First-principles data

formula & symmetry & system & theory & remark & result & experiment \\
\hline
TaNO$_2$F$_6$ & C2/m, #12 & at p = 1 GPa & MACE-MPA-0+D3(BJ) (machine-learned potential) & - & atomic volume 13.9 A^3/atom & - \\
BaCaZnSe$_3$ & P1, #1 & P1 chemical order, 61% hetero-pairs & MACE-MPA-0 (machine-learned potential) & - & atomic volume 29.2 A^3/atom & - \\
Ni$_2$S$_3$ & R-3m, #166 & at p = 4.5 GPa & rev-vdW-DF2 & - & density of states within about 0.2 eV of the Fermi energy 0.374 states/eV per atom & - \\
LiTaS$_3$ & Pnma, #62 & - & MACE-MPA-0+D3(BJ) (machine-learned potential) & - & frequency of the lowest Γ-point optical mode (negative values denote imaginary frequencies) -145.9 cm-1 & - \\
In$_3$Ga$_4$Sb$_4$As$_3$ & R3m, #160 & +1.2% biaxial strain parallel to (0001) & DFT (PBEsol) & - & atomic volume 29.0 A^3/atom & - \\
2H-WS$_2$ & P6$_3$/mmc, #194 & - & GFN1-xTB (tight binding) & doubtful: it relaxed to a cell whose proportions differ from the given one's by over 8% & C$_{33}$ 81.96 GPa; C$_{44}$ 12.43 GPa; ν$_{VRH}$ 0.256 & - \\
Sc$_4$GeAsTe$_2$ & P2/m, #10 & - & r2SCAN+rVV10 & - & density of states within about 0.2 eV of the Fermi energy 0.317 states/eV per atom & - \\
LiSbO$_3$ & R-3c, #167 & - & DFT (PBEsol) & - & incompressibility 153 GPa & - \\
Y$_3$CoInS$_7$ & P6$_3$, #173 & - & r2SCAN meta-GGA & - & largest local magnetic moment (spin contribution) 1.818 μ_B & - \\
NaLi2Rh3O6 & R-3 & - & DFT (PBEsol) & - & C$_{13}$ 50.73 GPa; C$_{33}$ 221.6 GPa; C$_{44}$ 16.10 GPa; ν$_{VRH}$ 0.343 & - \\
PbCdTeSe & P4/mmm & - & PET-OMat-S (machine-learned potential) & - & arithmetic mean of the Voigt and Reuss shear moduli 21.34 GPa; Hill-averaged Young's modulus 54.66 GPa; C$_{11}$ 61.52 GPa; C$_{12}$ 37.19 GPa; C$_{13}$ 17.89 GPa; C$_{33}$ 107.5 GPa & - \\
As$_8$Te$_3$ & R-3m, #166 & at p = 1 GPa & r2SCAN+D3(BJ) & doubtful: the k-mesh, or the interpolation on it, may be too coarse & density of states within about 0.4 eV of the Fermi energy 0.200 states/eV per atom & - \\
RuNi$_3$Al$_4$ & P4/mmm, #123 & - & r2SCAN meta-GGA & - & unit-cell parameter a 5.717 angstrom; length of lattice vector c 2.973 angstrom; theoretical density 6.579 g/cm^3; nearest-neighbor distance averaged over all atoms 2.499 angstrom & - \\
wolframite-type ScTaO$_4$ & - & -2.4% uniaxial strain parallel to [010] & TM & - & reciprocal of the direction-averaged inverse hole effective mass 2.693 mₑ & - \\
VB2 & R-3m & - & RPA@r2SCAN & - & formation energy per atom -0.62 eV per atom & VB2 (hexagonal, P6/mmm): formation enthalpy -0.7044 eV/atom \\
AgAlTe$_2$ & Amm2, #38 & - & LAK & - & density of states within about 0.4 eV of the Fermi energy 0.140 states/eV per atom & - \\
ordered Rb$_{1.5}$KLi$_{0.5}$P & R-3m, #166 & - & DD-RSH-CAM & - & computed smallest direct gap 2.001 eV & - \\
AuGaSe$_2$ & Ibam, #72 & - & DFT-LDA & - & conduction-band effective mass 0.11 mₑ & - \\
CoCuAl$_6$ & P-6m2, #187 & - & DFT (PBEsol) & doubtful & density of states within about 0.2 eV of the Fermi energy 0.399 states/eV per atom & - \\
MgGeTl$_2$In$_2$O$_8$ & Cm, #8 & - & SevenNet-0 (machine-learned potential) & - & frequency of the lowest Γ-point optical mode (negative values denote imaginary frequencies) 48.03 cm-1 & - \\
Ni$_2$IrPtCu$_2$Al$_2$ & P-4m2, #115 & - & DFT-LDA & - & density of states within about 0.2 eV of the Fermi energy 0.565 states/eV per atom & - \\
MgIn & C2/m, #12 & - & DFT-LDA & - & computed E$_g$ 0.00 eV & - \\
BaGe$_2$O$_3$ & C2/c, #15 & at p = 2 GPa & r2SCAN meta-GGA & doubtful: two programs disagree under PBEsol & lattice constant b 10.49 angstrom & - \\
Cd$_2$Zn$_5$S$_7$ & R3m, #160 & - & MACE-MPA-0 (machine-learned potential) & - & arithmetic mean of the Voigt and Reuss shear moduli 24.97 GPa; Hill-averaged Young's modulus 66.12 GPa; C$_{11}$ 101.5 GPa; C$_{12}$ 43.03 GPa; C$_{13}$ 38.39 GPa; C$_{33}$ 122.8 GPa & - \\
Sr2Rh2GeSi & P4mm & -3% biaxial strain in the (001) plane & MS2 & - & computed E$_g$ 0.00 eV & - \\
rock-salt GaN & Fm-3m, #225 & +0.75% biaxial strain parallel to (110) & DD-RSH-CAM & - & computed smallest direct gap 4.074 eV & unstrained GaN (2H, P63mc): band gap 3.4 eV \\
TaIr3Ga2 & P4/mmm & at 5 GPa & DFT (PBEsol) & - & atomic volume 14.1 A^3/atom & - \\
ordered LiTaSe$_{0.5}$Te$_{1.5}$ & P3m1, #156 & - & DFT (PBEsol) & - & reciprocal of the direction-averaged inverse hole effective mass 0.818 mₑ & - \\
ordered Hf$_{0.5}$Zr$_{1.5}$SnAs & P3m1, #156 & - & SevenNet-0 (machine-learned potential) & - & atomic volume 22.4 A^3/atom & - \\
LiSb3O4Br2 & Amm2 & +2% biaxial strain in the (100) plane, other dimensions held & r2SCAN+D4+SOC & doubtful: the result may have an error that comes from the set-up or the analysis & conduction-band effective mass 0.80 mₑ & - \\
Ti$_2$NbSb & Ama2, #40 & -2.25% biaxial strain parallel to (001) & WC & - & density of states within about 0.2 eV of the Fermi energy 1.256 states/eV per atom & - \\
RbIBr$_2$ & R-3m, #166 & -1.2% uniaxial strain parallel to [0001] & HSE06 hybrid DFT & - & unit-cell parameter a 5.655 angstrom; length of lattice vector c 24.14 angstrom; theoretical density 2.774 g/cm^3; nearest-neighbor distance averaged over all atoms 2.908 angstrom; minimum first-shell distance around I 2.703 angstrom; maximum distance from I to its first-shell neighbors 2.703 angstrom & unstrained RbIBr2 (orthorhombic, Pnma): density 3.84 g/cm³ \\